DFT results

## TlYHgF6 [P312]
r2SCAN results
heat of formation: -2.85 eV per atom

## LiAgSO$_4$ [I$\bar{4}$]
r2SCAN results
heat of formation: -1.49 eV per atom

## ScIrH$_3$ [Cmcm]
r2SCAN results
heat of formation: -0.65 eV per atom

## C$_{13}$H$_{12}$N$_4$O$_7$ [P$\bar{1}$]
r2SCAN+rVV10 results
heat of formation: -0.28 eV per atom